Computed values

t-PbZr0.5Ti0.5O3(001) (space group P4mm) between Co-terminated CoAl(001) electrodes in short circuit, 16 cation planes thick, ending in (Zr,Ti)O2 below and PbO above, ordered alloy, CsCl-type CoAl strained to fit the film, abrupt single-domain model, at the top electrode; r²SCAN+rVV10 (remark: this method missed its lab check; sensitive to spin; a band edge is near the Fermi level in r2SCAN+rVV10, so carriers may spill into the film; includes any change in the interface's bonding); change in the interfacial barrier EC − EF on ferroelectric switching (P away from minus toward the electrode) 1.08 eV; effective interfacial screening length 0.065 Å
shorted FeCAP made of (001)-oriented Pca21 Hf0.5Zr0.5O2 and Mo(110) electrodes, 8 cation planes thick, ordered alloy, bcc Mo strained to fit the film, single domain, polarization counted from cubic fluorite, with Ge in place of all the outermost cations at its top interface, at the bottom electrode; LDA on r²SCAN+rVV10 geometries (remark: the same calculation in r2SCAN+rVV10 missed its lab check; an interface reacted; includes any change in the interface's bonding); change in the interfacial barrier EC − EF on ferroelectric switching (P away from minus toward the electrode) 0.06 eV
shorted FeCAP made of (001)-oriented Pca21 ZrO2 and W(110) electrodes, 8 cation planes thick, bcc W strained to fit the film, abrupt single-domain model, polarization counted from cubic fluorite, with 1/2 N added for each outermost cation at its top interface, at the bottom electrode; TASK on r²SCAN+rVV10 geometries (remark: the same calculation in r2SCAN+rVV10 missed its lab check; includes any change in the interface's bonding); change in the interfacial barrier EC − EF on ferroelectric switching (P away from minus toward the electrode) -0.39 eV
shorted capacitor of wurtzite Al0.67Sc0.33N (0001) on Pt(111) and under Ti(0001), 8 cation planes thick, ordered alloy with zigzag chains of the rarer cation, fcc Pt and hcp Ti strained to fit the film, single domain, at the top electrode; spin-polarized r²SCAN+rVV10 on geometries relaxed without spin (remark: the same calculation in r2SCAN+rVV10 missed its lab check; an electrode reconstructed; an interface reacted; includes any change in the interface's bonding); change in the interfacial barrier EC − EF on ferroelectric switching (P away from minus toward the electrode) 0.22 eV